Within LDA on PBEsol geometries, a-Ti<sub>30</sub>W<sub>45</sub>N<sub>25</sub> (from a melt-quench simulation) (remark: its elements have begun to separate, so it may depend on the cell's size; a learned potential made the glass) is found to have an electronic density of states at the Fermi energy of 0.61 states/(eV atom).

Randomly placed In atoms on Al sites in NiAl (Pm-3m) (6.1 per 100 lattice sites, or 12% of the Al sites) was studied in r2SCAN on PBEsol geometries, where its N(E<sub>F</sub>) equals 0.39 states/(eV atom).

Within DFT (r2SCAN), a freestanding 0.86-nm-diameter nanowire oriented along the [110] direction of tetragonal titanium trialuminide (Al<sub>3</sub>Ti) (I4/mmm, No. 139) (tI8 D0₂₂ lattice, 20 atoms per period along the axis, as Al<sub>15</sub>Ti<sub>5</sub>) (remark: magnetic here, unlike the bulk, perhaps spuriously; a lower magnetic state may have been missed) is found to have a N(E<sub>F</sub>) of 0.366 states/(eV atom).

Within DFT (r2SCAN), a freestanding 0.56-nm-diameter nanowire oriented along the [110] direction of cubic osmium monosilicide (OsSi) (Pm-3m, No. 221) (8 atoms/cell, cell formula Os<sub>4</sub>Si<sub>4</sub>) (remark: magnetic here, unlike the bulk, perhaps spuriously) is found to have a N(E<sub>F</sub>) of 0.362 states/(eV atom).

Within RPBE on rescaled PBEsol geometries, a freestanding 0.87-nm-diameter nanowire oriented along the [110] direction of cubic cobalt metal (Co) (Fm-3m, No. 225) (14 atoms per period) (remark: a lower magnetic state may have been missed) is found to have a N(E<sub>F</sub>) of 0.838 states/(eV atom).

Randomly placed Si vacancies in VSi2 (P6222) (3.2 per 100 lattice sites, or 5% of the Si sites, begun with parallel moments) was studied in r2SCAN on PBEsol geometries (remark: this functional tends to overestimate metals' moments), where its N(E<sub>F</sub>) equals 0.44 states/(eV atom).

Within PBEsol on rescaled r2SCAN geometries, a self-supporting film (orientation (111), thickness 3.08 nm) of cubic metallic rhodium (Rh) (Fm-3m, No. 225) (slab of 14 atomic layers, ordered O adlayer (8 atoms/nm²) on the top surface) is found to have a N(E<sub>F</sub>) per atom of the conductor of 1.29 states/(eV atom).

a-Ru<sub>36</sub>Al<sub>54</sub>N<sub>10</sub> (from a melt-quench simulation) was studied in r2SCAN on PBEsol geometries (remark: a learned potential made the glass), where its electronic density of states at the Fermi energy equals 0.41 states/(eV atom).

A self-supporting film (orientation (110), thickness 2.33 nm) of cubic OsAl (Pm-3m, No. 221) (11-layer slab) was studied in RPBE on rescaled r2SCAN geometries, where its N(E<sub>F</sub>) equals 0.800 states/(eV atom).

Within r2SCAN on PBEsol geometries, vacancies created by randomly removing Zr atoms in cubic Zr<sub>3</sub>Al (Pm-3m, No. 221) (concentration 8% on the zirconium sublattice, 5.8 per 100 sites overall) is found to have a N(E<sub>F</sub>) of 0.77 states/(eV atom).

A self-supporting film (orientation (10-10), thickness 1.9 nm) of trigonal Pt<sub>2</sub>Al<sub>3</sub> (P-3m1, No. 164) (16 atomic layers, symmetric Al termination) was studied in RPBE on rescaled r2SCAN geometries, where its N(E<sub>F</sub>) equals 0.176 states/(eV atom).

Within LDA on PBEsol geometries, random substitution of cobalt by chlorine in cubic cobalt disilicide (CoSi<sub>2</sub>) (Fm-3m, No. 225) (concentration 36% on the cobalt sublattice, 12.1 per 100 sites overall) (remark: the lattice partly rebuilt itself on relaxing; a cell changed shape, which a film might not allow; not fully relaxed) is found to have a N(E<sub>F</sub>) of 0.27 states/(eV atom).

A self-supporting film (orientation (001), thickness 1.11 nm) of orthorhombic nickel monosilicide (NiSi) (Pnma, No. 62) (16-atomic-layer slab, Si-terminated on both sides, unrelaxed spacing of 0.59 Å to the subsurface Ni layer, ordered H adlayer of 5.9 atoms/nm² on the top surface) was studied in DFT (r2SCAN), where its N(E<sub>F</sub>) per atom of the conductor equals 0.352 states/(eV atom).

A free-standing 1.91 nm thick (10-10) film of Re (P63/mmc) (16 atomic layers, both faces Re-terminated and cut 0.80 Å above the next layer) was studied in DFT (r2SCAN), where its N(E<sub>F</sub>) equals 0.763 states/(eV atom).

Random substitution of molybdenum by niobium in cubic molybdenum (Mo) (Im-3m, No. 229) (c = 25.0/100 per lattice site) was studied in r2SCAN on PBEsol geometries, where its N(E<sub>F</sub>) equals 0.47 states/(eV atom).

Random substitution of titanium by molybdenum in orthorhombic titanium disilicide (TiSi<sub>2</sub>) (Fddd, No. 70) (concentration 19% on the titanium sublattice, 6.2 per 100 sites overall) was studied in r2SCAN on PBEsol geometries, where its N(E<sub>F</sub>) equals 0.23 states/(eV atom).

Random substitution of aluminum by chlorine in cubic scandium trialuminide (Al<sub>3</sub>Sc) (Pm-3m, No. 221) (concentration 16% on the aluminum sublattice, 12.0 per 100 sites overall) was studied in r2SCAN on PBEsol geometries (remark: many defects may have changed form on relaxing), where its N(E<sub>F</sub>) equals 0.39 states/(eV atom).

Within LDA on PBEsol geometries, amorphous Ti24W36N40 (melt-quenched) (remark: its elements have begun to separate, so it may depend on the cell's size; a learned potential made the glass) is found to have an electronic density of states at the Fermi energy of 0.46 states/(eV atom).

Within RPBE on rescaled r2SCAN geometries, a freestanding 0.94-nm-diameter nanowire oriented along the [100] direction of tetragonal zirconium trialuminide (Al<sub>3</sub>Zr) (I4/mmm, No. 139) (D0_23, 16-atom axial repeat (Al<sub>12</sub>Zr<sub>4</sub>)) (remark: its moments gain little, and may vanish with more k-points) is found to have a N(E<sub>F</sub>) of 0.930 states/(eV atom).

Within DFT (PBEsol), random substitution of tantalum by bromine in cubic tantalum metal (Ta) (Im-3m, No. 229) (c = 3.0/100 per lattice site) is found to have a N(E<sub>F</sub>) of 1.2 states/(eV atom).

Random substitution of aluminum by sulfur in tetragonal copper dialuminide (CuAl<sub>2</sub>) (I4/mcm, No. 140) (concentration 18% on the aluminum sublattice, 11.9 per 100 sites overall) was studied in DFT (PBEsol) (remark: the lattice partly rebuilt itself on relaxing), where its N(E<sub>F</sub>) equals 0.29 states/(eV atom).

Within LDA on PBEsol geometries, a-Ta<sub>45</sub>Ti<sub>30</sub>N<sub>25</sub> (from a melt-quench simulation) (remark: a learned potential made the glass) is found to have an electronic density of states at the Fermi energy of 0.70 states/(eV atom).

Within RPBE on rescaled r2SCAN geometries, a freestanding 1.17-nm-diameter nanowire oriented along the [100] direction of orthorhombic platinum monosilicide (PtSi) (Pnma, No. 62) (40 atoms/cell, cell formula Pt<sub>20</sub>Si<sub>20</sub>) (remark: partly reconstructed from the ideal cut) is found to have a N(E<sub>F</sub>) of 0.372 states/(eV atom).

Random substitution of ruthenium by palladium in hexagonal ruthenium metal (Ru) (P6<sub>3</sub>/mmc, No. 194) (c = 3.1/100 per lattice site) was studied in r2SCAN on PBEsol geometries, where its N(E<sub>F</sub>) equals 0.85 states/(eV atom).

a-Ta<sub>30</sub>Si<sub>45</sub>C<sub>25</sub> (from a melt-quench simulation) was studied in LDA on PBEsol geometries (remark: some light atoms bonded to each other; not fully relaxed; a learned potential made the glass), where its electronic density of states at the Fermi energy equals 0.36 states/(eV atom).

A self-supporting film (orientation (112), thickness 0.66 nm) of tetragonal niobium monophosphide (NbP) (I4<sub>1</sub>md, No. 109) (6-atomic-layer slab, asymmetric termination, ordered N adsorption on the Nb-terminated top side at a coverage of 3.4 × 10¹⁴ atoms/cm²) was studied in PBEsol + non-self-consistent spin-orbit coupling on rescaled r2SCAN geometries (remark: functionals differ widely on its moments), where its N(E<sub>F</sub>) per atom of the conductor equals 0.622 states/(eV atom).

Within r2SCAN on PBEsol geometries, vacancies created by randomly removing Si atoms in orthorhombic scandium monosilicide (ScSi) (Cmcm, No. 63) (defect site fraction 6.2/100 overall, 12% on Si sites, spin-polarized with FM initial guess) (remark: from only two cells; this functional tends to overestimate metals' moments; relaxed without spin) is found to have a N(E<sub>F</sub>) of 0.55 states/(eV atom).

Within LDA on PBEsol geometries, amorphous Mo36Si24O40 (melt-quenched) (remark: its elements have begun to separate, so it may depend on the cell's size; a learned potential made the glass) is found to have an electronic density of states at the Fermi energy of 0.34 states/(eV atom).

A freestanding 0.48-nm-diameter nanowire oriented along the [0001] direction of hexagonal niobium disilicide (NbSi<sub>2</sub>) (P6<sub>2</sub>22, No. 180) (8 atoms/cell, cell formula Nb<sub>3</sub>Si<sub>5</sub>) was studied in RPBE on rescaled r2SCAN geometries (remark: partly reconstructed from the ideal cut), where its N(E<sub>F</sub>) equals 0.319 states/(eV atom).

Within LDA on PBEsol geometries, random substitution of iridium by zinc in cubic iridium (Ir) (Fm-3m, No. 225) (c = 5.8/100 per lattice site) is found to have a N(E<sub>F</sub>) of 0.88 states/(eV atom).

A self-supporting film (orientation (001), thickness 2.95 nm) of tetragonal niobium monoarsenide (NbAs) (I4<sub>1</sub>md, No. 109) (20-atomic-layer slab, asymmetric termination, ordered F adsorption on the Nb-terminated top side at a coverage of 8.3 × 10¹⁴ atoms/cm²) was studied in RPBE on rescaled r2SCAN geometries, where its N(E<sub>F</sub>) per atom of the conductor equals 0.276 states/(eV atom).

A self-supporting film (orientation (01-11), thickness 1.87 nm) of trigonal tantalum heminitride (Ta<sub>2</sub>N) (P-3m1, No. 164) (24-atomic-layer slab, Ta-terminated on both sides, unrelaxed spacing of 0.18 Å to the subsurface N layer) was studied in PBEsol + non-self-consistent spin-orbit coupling on rescaled r2SCAN geometries, where its N(E<sub>F</sub>) equals 0.559 states/(eV atom).